Calculated properties

[harmonic transition-state theory on rev-vdW-DF2] the reaction Rh(CO)2* → Rh(CO)* + CO* on Rh(111) (remark: this method missed its lab check on barriers; a ligand is bound by another atom than usual): log10 k_fwd (s⁻¹) at 200 °C = 10.0, log10 k_fwd (s⁻¹) at 300 °C = 10.6, log10 k_fwd (s⁻¹) at 400 °C = 11.0
[r2SCAN on HSE06 geometries] monoclinic Ga2O3, Zr_Ga-Zn_Ga complex, charge state +1, total spin 1/2, Ga sites with CN = 4 (avg. Ga–O 1.84 Å) and CN = 6 (avg. 2.00 Å), point group ≈ C1: summed spin population Σρ(Ga) = -0.02 electrons, summed spin population Σρ(O) = 1.01 electrons, summed spin population Σρ(Zn) = 0.01 electrons, summed spin population Σρ(Zr) = 0.00 electrons
[G0W0@ωB97X-D3(BJ)//ωB97X-D3(BJ)] gaseous Cu(nacnac)(PH3), name: (N,N'-dimethyl-2,4-pentanediiminato)(phosphine)copper (remark: not checked against measurements): negative of the energy of occupied level 19 relative to vacuum, counted from the highest, degenerate levels grouped = 14.9 eV, negative of the energy of occupied level 20 relative to vacuum, counted from the highest, degenerate levels grouped = 15.3 eV, negative of the energy of occupied level 21 relative to vacuum, counted from the highest, degenerate levels grouped = 15.7 eV, negative of the energy of occupied level 22 relative to vacuum, counted from the highest, degenerate levels grouped = 16.5 eV, negative of the energy of occupied level 23 relative to vacuum, counted from the highest, degenerate levels grouped = 17.8 eV, negative of the energy of occupied level 24 relative to vacuum, counted from the highest, degenerate levels grouped = 20.6 eV
[r2SCAN+rVV10] unsupported 6-cation-layer (111) slab cleaved from ferroelectric o-Hf0.5Zr0.5O2 (Pca21), polar axis c, Hf and Zr in alternate planes, with 1 × (OH⁻ added on the positive face and H⁺ added on the negative face), doped with 1 La for Hf and 1 interstitial H per 45 Å² cell, dopants in the middle layers (remark: not checked against measurements; sensitive to the arrangement of H; its sign can depend on which middle layer the dopants took): Δ[E_vac(+P face) − E_vac(−P face)] on doping = -0.22 eV
[r2SCAN+rVV10] Ta(NMe2)5 adsorbed on fluorinated bixbyite Y2O3(111), with 3.1 bridging F per nm², non-dissociative adsorption, θ = 0.52 nm⁻²: surface deformation energy = 0.41 eV, adsorbate preparation energy = 1.40 eV, E_int between the deformed adsorbate and surface = -3.19 eV, change in nonlocal dispersion energy on adsorption = -0.94 eV
[r2SCAN] HfO2 in Pca2_1, Si_Hf-C_O complex, charge +2, at a 4-fold site of O, C1 symmetry, local vibrational mode: the 2nd highest of 3 (remark: its lab check passed, but had no case like this; the structure may be metastable in r2SCAN): ¹²C→¹³C isotope shift of the harmonic frequency for the defect's C atom = -4.5 cm^-1, isotopic shift Δν in the harmonic approximation (³⁰Si relative to ²⁸Si at the Si atom of the defect) = -10.5 cm^-1, harmonic wavenumber shift Δν for ¹⁸O-for-¹⁶O substitution at one oxygen atom 1.64 Å from the defect's silicon = -18.5 cm^-1
[RPBE] one adsorbed Sn atom on an Zn(0001) substrate (remark: the same calculation in r2SCAN+rVV10 missed its lab check on barriers): Ed (hopping, easiest direction) = 0.045 eV
[LAK ΔSCF on r2SCAN geometries] a-InZnO (In:Zn = 1:2), hydroxyl's O at interstitial H (charge +1) (remark: a learned potential made the glass; without the cell's charged background, about 0.2 eV higher per unit of positive charge; some sites aren't minima in HSE06; some sites include a lasting rearrangement of the glass): ΔEB(O 1s) relative to the O average in the defect-free film (mean of 27 sites) = 1.71 eV, O 1s core-level shift (CLS) from the mean O 1s BE of the defect-free film, minimum across 27 sites = 0.91 eV, O 1s core-level binding energy shift relative to the O average in the defect-free film (maximum over 27 sites) = 2.52 eV, mean O 1s core-level binding-energy shift over the 3 sites bonded to 2 In (relative to the O mean in the defect-free film) = 1.17 eV, O 1s core-level binding energy shift relative to the O average in the defect-free film, averaged over the 6 sites bonded to 2 In and 1 Zn = 1.73 eV, O 1s core-level binding energy shift relative to the O average in the defect-free film, averaged over the 9 sites bonded to 1 In and 2 Zn = 1.88 eV
[DD-RSH-CAM] S3SeZn4 in P-43m, Ta_Zn defect, atomically ordered alloy: q_max (stable charge states) = 3 e, lowest charge state that is stable = -1 e
[r2SCAN molecular dynamics] hydroxylated α-Al2O3(1-102), with 4.1 terminal OH and 4.1 bridging OH per nm², recoil ejection of Al(OH) from the surface, kick along the outward normal to the group Al(OH) as a whole, which has 5 Al-O bonds to the surface and whose Al lies 2.26 Å below the highest atom, 1.22 nm² cell at 0 K (remark: not checked against measurements): est. post-escape outward K.E. of Al(OH) (recoil energy 20.88 eV) = 1.87 eV, est. post-escape outward K.E. of Al(OH) (recoil energy 22.17 eV) = 4.40 eV
[TASK] a Ga vacancy near the interface of Al2SiO5 on GaN(0001), 4.1 Å into the GaN from interface 2, the N face, (000-1), of GaN against Al2SiO5, at a site bonded to 4 N (remark: one site in one model; the defect moves or rebonds away from this site; includes a wider rearrangement of the stack; not converged with the cell's size; an unsure charge correction; the same calculation in HSE06 missed its lab check): +4/+3 CTL relative to the GaN VBM = 0.17 eV
[r2SCAN+rVV10] Sr-Zr codoped zincblende GaN with 12.5% and 12.5% of the cations replaced, respectively, zero stress, one Ga36Sr6Zr6N48 special quasirandom structure (SQS) (remark: not checked against measurements; sensitive to the k-mesh or electronic state): ΔE vs. wurtzite (B4) = 42.6 meV per formula unit
[rev-vdW-DF2] solid Fe(C15H19O)(C5H5) (C15H19O has SMILES c1c[cH-]c(OC2C3CC4CC(C3)CC2C4)c1), molecular solid crystallizing in P21/c, primitive cell containing 4 formula units (remark: this method missed its lab check on differences between like compounds; this functional's sublimation energies depend on the pseudopotentials): static-lattice sublimation energy = 132.9 kJ/mol, enthalpy of sublimation at 298 K, estimated as the static sublimation energy minus 2RT = 128.0 kJ/mol, intermolecular cohesive energy (molecules fixed in their crystal conformation) = 136.2 kJ/mol, conformational energy change from the in-crystal to the relaxed gas-phase geometry = -3.3 kJ/mol
[rev-vdW-DF2] solid Fe(C6H8P)(C5H5) (C6H8P has SMILES PCc1cc[cH-]c1), molecular solid crystallizing in P21/c, primitive cell containing 4 formula units: Fe-C bond length (avg.) = 2.033 Å, shortest intermolecular d(C···H) = 2.62 Å, min. intermol. H-H dist. = 2.11 Å, shortest intermolecular d(P···H) = 3.07 Å
[harmonic transition-state theory on r2SCAN+rVV10//rev-vdW-DF2] surface reaction AlH(CH3)2(ads) → Al(CH3)2(ads) + H(ads) on Al/Ir-terminated IrAl(110) initially covered with 9.8 F adatoms per nm², surface cell area 1.02 nm² (remark: the same calculation in rev-vdW-DF2 missed its lab check on clean surfaces' barriers; the surface itself rearranges; the layer rearranges into a higher form than its reference, and a lower one may exist; an adsorbed state may be short-lived; it may split as it lands; the layer has a lower arrangement that the search missed; the saddle has no imaginary mode on a rigid slab; the search may have missed a lower arrangement of the layer; may include a further rebuilding of the surface): log10 k_fwd (s⁻¹) at 200 °C = 9.6, log10 k_fwd (s⁻¹) at 300 °C = 10.2, log10 k_fwd (s⁻¹) at 400 °C = 10.6
[r2SCAN+rVV10//rev-vdW-DF2] *CCCH2CHC(O)O + *O → *CCCH2CC(O)O + *OH on Ir(100) (remark: not checked against measurements): ΔE_rxn (species adsorbed separately) = -0.25 eV
[PBEsol on HSE06 geometries] β-N4Si3 in P6_3/m, Ti_Si-Al_Si complex, charge 0, spin 1/2, about C1 symmetry, nucleus: Al with 4 N at 1.81 to 1.90 Å, part of the defect, 1.9 Å from the atom with the most spin (remark: the isotropic part lacks core polarization): isotropic component of the aluminum-27 hyperfine interaction = -12.8 MHz, b(²⁷Al) = (A∥ − A_iso)/2 = 0.33 MHz
[HSE06 on r2SCAN geometries] amorphous In-Ga-Zn oxide (In:Ga:Zn = 3:2:1), O atom (bonded to 3 In and 1 Zn at 2.03 to 2.25 Å), defect-free, quenched sample 5 (remark: such values missed their lab check; a learned potential made the glass; the sign means little, as η is near 1): oxygen-17 quadrupolar coupling C_Q = -1.88 MHz
[r2SCAN] a-InGaZnO (In:Ga:Zn = 2:1:2), O atom (bonded to 1 In, 1 Ga and 2 Zn at 1.86 to 2.25 Å), undefected host, quenched structure no. 7 (remark: such values missed their lab check; a learned potential made the glass): oxygen-17 quadrupolar coupling C_Q = 1.65 MHz, EFG asymmetry parameter η = 0.51
[PBE0-D3(BJ)/SMD//B3LYP-D4 with no outer waters] the aqueous conversion of [Cu(C5H10NO2S)(H2O)2] (distorted tetrahedral, singlet, ligand bound by 1 amine N and 1 thioether S) to [Cu(C5H10NO2S)(H2O)] (tetrahedral, singlet, ligand bound by 1 amine N, 1 carboxyl O and 1 thioether S), balanced by liquid water; ligand, in any protonation state: L-methioninate (remark: not checked against measurements): standard Gibbs free energy change at 25 °C = -6.8 kJ/mol
[HSE06 on r2SCAN geometries] amorphous Ga-Zn oxide (Ga:Zn = 2:1), Ga atom (bonded to 4 O at 1.79 to 1.88 Å), defect-free, quenched sample 7 (remark: such values missed their lab check; a learned potential made the glass): NQCC C_Q for Ga-71 = 19.4 MHz
[HSE06] bixbyite In2O3 in Ia-3, N_O-Hf_In complex, most stable geometry for each charge state (remark: not checked against measurements): relaxation volume in charge state 0 = 0.6 Å^3, biaxial strain coefficient of the defect formation energy ((001) plane, tensile positive), lowest value over all orientations, charge state 0 = -16 meV/%, upper bound over defect orientations of the formation energy change per unit tensile biaxial strain in the (001) plane, defect charge 0 = 1 meV/%, lowest slope of formation energy vs. tensile strain among defect orientations, uniaxial stress along [110], charge 0 = -12 meV/%, highest slope of formation energy vs. tensile strain among defect orientations, uniaxial stress along [110], charge 0 = 6 meV/%
[PBE0-D3(BJ)//ωB97X-D3(BJ)] gaseous RuO(HCOO)F3: ΔE(singlet → triplet) = 23.1 kJ/mol
[DD-PBE0 on HSE06 geometries] wurtzite AlN in P63mc, Mg on Al's site next to Zn on Al's site, charge 0, spin 1, about Cs symmetry, nucleus: Mg with 4 N at 2.00 to 2.06 Å, part of the defect, 2.06 Å from the atom with the most spin (remark: the isotropic part lacks core polarization): ²⁵Mg Fermi contact term a_iso = 2.39 MHz, b(²⁵Mg) = (A∥ − a)/2 = -0.52 MHz
[r2SCAN+rVV10] bilayer of boron phosphide on WSSe (Se-W-S from the bottom) sliding from AbA Bc to AbA Ca stacking, anion positions in capital letters, lowest plane first, strained to remove the lattice mismatch (remark: not checked against measurements): unit-cell parameter = 3.217 Å, in-plane strain of the WSSe layer (Se-W-S from the bottom), biaxial = -0.62 %, magnitude of the vacuum-level difference across a freestanding WSSe layer on this lattice = 0.722 V, biaxial strain of the boron phosphide layer = 0.56 %, interlayer binding energy (in AbA Bc stacking) = 19.93 meV/Å²
[r2SCAN with HSE06 band edges] B4C in Cm, Ag_i defect (remark: a lower state may be missing; less sure for a partly filled d or f shell; a charge may not be stable; the host's gap may be too narrow; the guest may have taken a host atom's site): E(1-/2-) - E_VBM = 3.35 eV, E_CBM - E(1-/2-) = 0.45 eV, E(2-/3-) - E_VBM = 3.35 eV, E_CBM - E(2-/3-) = 0.45 eV
[r2SCAN] B2Hf in P6/mmm, interstitial W diffusion: net Bader charge of the W atom in the transition state = 0.36 e, magnetic moment of W at the transition state = 0 Bohr magnetons, relaxation volume at the saddle point = 31.3 Å^3, closest W-B contact in the saddle-point configuration = 1.95 Å
[PBEsol ΔSCF on r2SCAN+rVV10 geometries] bare (100) face of TiN, I atom (bonded to H, and to Ti of the surface) of intact adsorbed HI, surface coverage 0.86 nm⁻² (remark: its lab check passed, but had no case like this; at best metastable, as a reacted form is lower): I 3d5/2 core-level binding energy relative to EF (calibrated against one experimental peak) = 621.20 eV
[transition-state theory on PBEsol with r2SCAN+rVV10's prefactor] Cl single adatom on wurtzite-structure ZnO (10-10), no adsorbates (remark: the same calculation in r2SCAN+rVV10 missed its lab check on barriers): per-path rate constant for hopping in the direction with the second-lowest barrier at 25 °C = 2.2e-07 s⁻¹, per-path rate constant for hopping in the direction with the second-lowest barrier at 100 °C = 0.0020 s⁻¹, per-path rate constant for hopping in the direction with the second-lowest barrier at 250 °C = 70 s⁻¹, per-path rate constant for hopping in the direction with the second-lowest barrier at 400 °C = 23000 s⁻¹
[ωB97X-D3(BJ)] reactant complex of the gas-phase oxidative addition Ru(chd)(CO)2 + HBr → RuH(chd)Br(CO)2, singlet; chd: 1,3-cyclohexadiene: Br-H internuclear distance for the bond broken in going from reactants to products = 1.43 Å, Mayer bond order of the Br–H bond broken in the reaction = 0.95, Ru-Br bond distance (bond that forms during the reaction) = 2.62 Å, Ru-Br Mayer bond order (bond formed by the reaction) = 0.40, Ru-H bond distance (bond that forms during the reaction) = 3.30 Å, Ru-H Mayer bond order (bond formed by the reaction) = 0.00
[LDA] single CuInP2S6-type layer of AgGaP2S6, nonpolar reference, at the polar phase's lattice (remark: not checked against measurements; it has no polar well): energy relative to the polar phase = 0.0 meV per 10-atom cell
[r2SCAN] amorphous In-Ga oxide (In:Ga = 2:1), O atom (bonded to 2 In and 1 Ga; 2.14 Å from the defect) at an O vacancy (charge +2; the missing O was bonded to 2 In and 1 Ga; nearest metals Ga at 2.0 Å, In at 2.0 Å, In at 2.5 Å, In at 3.4 Å and In at 3.4 Å) (remark: such values missed their lab check; a learned potential made the glass): oxygen-17 quadrupolar coupling C_Q = 6.02 MHz, EFG asymmetry parameter η = 0.39